Calculated properties

TiAuGeSi (P4/nmm) / DFT (PBEsol) (remark: doubtful) / index of refraction n for 589 nm light 3.238
tetragonal TaVPd (P4mm), superlattice, 1/1 stacking / DFT-LDA (remark: doubtful) / index of refraction n for 589 nm light 3.404
cubic Mn$_{2}$CoGa (F$\bar{4}$3m) / DFT (PBEsol) (remark: doubtful: two programs disagree under PBEsol) / index of refraction n for 589 nm light 4.317 / extinction coefficient at 589 nm 4.129 / extinction coefficient at 193 nm 1.698